Simulation summary

Hf2In5 (#127) was studied in r²SCAN, where its permittivity at 633 nm (ε1) equals 0.43 and its permittivity at 633 nm (ε2) equals 21.

Within r²SCAN, Y4ScS4 (I4/m) is found to have a permittivity at 633 nm (ε1) of -8.8 and a permittivity at 633 nm (ε2) of 7.9.

Pt9InAl2 (#123) was studied in r²SCAN, where its permittivity at 633 nm (ε1) equals 8.3 and its permittivity at 633 nm (ε2) equals 39.

BaRuZnP (#129) was studied in r²SCAN, where its permittivity at 633 nm (ε1) equals -2.5 and its permittivity at 633 nm (ε2) equals 14.